DFT results

According to DFT-PBEsol, trigonal HfTa5C6 in #164 (-2.4% uniaxial deformation along [0001]) has a lattice constant a of 3.179 Å, a lattice constant c of 15.10 Å, a density of 14.51 g/cm³, a mean distance to the nearest neighbour of 2.220 Å, a shortest distance from C to its first shell of neighbours of 2.214 Å and a longest distance from C to its first shell of neighbours of 2.266 Å.
According to DFT-PBE, monoclinic RbKLa2Te4 in #12 (+1% uniaxial deformation along [001]) has a lattice constant a of 16.96 Å, a lattice constant b of 4.727 Å, a lattice constant c of 8.287 Å, a density of 4.628 g/cm³, a mean distance to the nearest neighbour of 3.353 Å and a shortest distance from K to its first shell of neighbours of 3.634 Å.